With DFT-HSE06, we obtain for Ta3NbW2Cu2 (space group No. 25) a N(E) within ~0.2 eV of EF of 0.752 states/eV per atom.